Computed values

* CsTe$_5$TiU (space group Pmma, no. 51): r²SCAN+rVV10 atomic volume 33.6 A^3/atom
* SC16 AsGa: r2SCAN solar absorptivity of the opaque material 57 %, visible light transmittance of a 10 nm film 25 %, mean ε2 over 800–2500 nm (interband only, no Drude term) 3.1
* Cu$_3$F$_{12}$K$_2$Tl (space group C2/m, no. 12): r2SCAN ΔH$_f$ -2.14 eV/atom
* BiNbO$_4$ (space group P$\bar{1}$, no. 2): r2SCAN band-gap shift per unit pressure -41.1 meV/GPa, calculated hydrostatic deformation potential of the gap (dE_g/dlnV) 3.52 eV, calculated logarithmic volume derivative of the minimum direct bandgap 3.43 eV, bulk modulus B 85.7 GPa
* SrMnIn4 (space group Cmcm): r2SCAN EFG tensor eigenvalue V$_{zz}$ for Sr 1.54 ×10²¹ V/m², Sr-site field-gradient asymmetry parameter 0.58, unsigned quadrupole coupling constant (QCC) of Sr 11.3 MHz, highest pure quadrupole resonance frequency of strontium 1.84 MHz, EFG tensor eigenvalue V$_{zz}$ for Mn -1.40 ×10²¹ V/m², Mn-site field-gradient asymmetry parameter 0.70
* Nb4Mo (space group I4/m): r2SCAN (remark: metallic, and in good metals electrons carry most of the heat) κ$_{el}$ at 300 K from the Wiedemann–Franz relation 42 W/mK, bulk modulus divided by modulus of rigidity 5.47, longitudinal acoustic velocity 5.16 km s⁻¹, shear-wave speed c$_s$ 1.98 km s⁻¹, Debye-averaged speed of sound 2.24 km s⁻¹, Debye temperature θ$_D$ 257 K, minimum phonon thermal conductivity 0.75 W/mK
* CaGaPt$_2$Sc (space group I$\bar{4}$m2, no. 119): r2SCAN mean atoms-in-molecules (AIM) basin volume for Ca 14.0 Å³, mean atoms-in-molecules (AIM) basin volume for Sc 10.9 Å³, mean atoms-in-molecules (AIM) basin volume for Pt 29.5 Å³, mean atoms-in-molecules (AIM) basin volume for Ga 17.3 Å³
* Cl$_5$Rb (space group Cm, no. 8): r²SCAN+rVV10 mean atoms-in-molecules (AIM) basin volume for Rb 27.1 Å³, mean atoms-in-molecules (AIM) basin volume for Cl 29.5 Å³
* In3CrO6 (space group R-3): r²SCAN+U shifted to the HSE06 gap index of refraction at 589 nm for light polarized perpendicular to the c-axis 2.08, refractive index n$_c$ at 589 nm 2.05
* Nb2FeB2 (space group Immm): r2SCAN optical dielectric constant (real part, 633 nm) 3.6, ε$_2$ at 633 nm 21
* BaCa3Ni (space group Pmn21): r²SCAN+rVV10 mean Bader charge on barium atoms 0.69 e, mean Bader charge on calcium atoms 0.72 e, mean Bader charge on nickel atoms -2.84 e
* Ge$_6$Mg$_5$Pr$_4$ (space group Cmc2$_1$, no. 36): r2SCAN C$_{44}$ 43.6 GPa, C$_{55}$ 49.7 GPa, C$_{66}$ 57.7 GPa